Simulation summary

With PET-MAD-S 1.6 (machine-learned potential), we obtain for tetragonal W3MoO12 (No. 75) a lowest zone-center optical phonon frequency (negative if imaginary) of -151.8 cm^-1.

With optB88-vdW, we obtain for trigonal ReSSe (No. 164) a lowest zone-center optical phonon frequency (negative if imaginary) of 29.15 cm^-1.